Computed values

When intralayer interstitial Zr in free-standing monolayer ZrS2 (1T phase) is calculated with r2SCAN+rVV10+SOC (remark: such values missed their lab check), the charge-state transition level (2+/1+) referenced to the VBM is 0.94 eV, the charge-state transition level (2+/1+) under the CBM is 0.55 eV and the vacuum-referenced (+2/+1) charge transition level is -5.82 eV.